DFT results

DFT-r2SCAN predicts that Ru2Be2Ga in P4/mbm has a G of 130 GPa and a Young modulus of 326 GPa.

DFT-HSE06 predicts that Zr15WO32 in I-42m has a theoretical band gap Eg of 2.58 eV.

DFT-r2SCAN predicts that Ca2Pt2Pb in Fdd2 has a density of 9.62 g/cm³, a decomposition energy (negative if stable) of 59 meV per atom, an E_coh of 4.51 eV atom⁻¹ and a Fermi-level density of states of 0.31 per eV per atom.

DFT-r2SCAN predicts that a cubic perovskite LaAlO3(110) slab (remark: may be polar) has a surface energy σ of 4.56 J m-2.

DD-r2SCANH with spin-orbit coupling gives BaCu2SnS4 in P3121 a DD-r²SCANH Eg(min. direct) − Eg(fundamental) of 0.01 eV.

DFT-r2SCAN gives ScFeGe in P-62m (spin polarization neglected) a ΔEf of -0.39 eV atom⁻¹.

DFT-r2SCAN predicts that a Sc2Ir5GeB2(311) slab in P4/mbm has a surface energy σ of 1.98 J m-2.

the study of doping limits (r2SCAN, against HSE06's band edges) gives Mg2WO5 in Cmcm a lowest Fermi level attainable by p-type doping, referenced to the VBM of 2.02 eV and an n-type Fermi-level pinning position below the conduction band edge of -0.34 eV.